Computed values

Q: What does WC give for Al3Ga3As4Sb2 (Cm) (remark: doubtful: it includes the strain energy of another functional's geometry)?
A: The mixing energy relative to Al3As2Sb and Ga3As2Sb in the Imm2 structure is 3.041 meV per atom.